crystal; method; result
1% compressively strained, H/H-terminated Ge1Si1 slab carrying 1.5×10¹³ holes/cm²; VASP (PBE, rigid bands); energy-gap Stark shift 64 meV
Br|Si2|CH3 at −1% strain with 19×10¹² electrons per cm²; our DFT code (LDA, rigid bands); "energy-gap Stark shift 23 meV; SiO₂-equivalent thickness of the total gate capacitance 1.41 nm"